According to DFT-HSE06, the (10-10) facet of La<sub>2</sub>PtSe [R-3m] (12.0 Å film) has a calculated band gap of 0.0 eV.
At the DFT-HSE06 level, O<sub>i</sub><sup>0</sup> in Sr<sub>4</sub>HfCoO<sub>8</sub> [Cmmm] (28-atom cell) shows a calculated largest gap near E<sub>F</sub> of 2.259 eV, a calculated occupied-unoccupied gap of 2.259 eV, a cell spin magnetic moment of 2 μ_B and a largest single-site spin moment (m<sub>max</sub>) of 1.037 μ_B.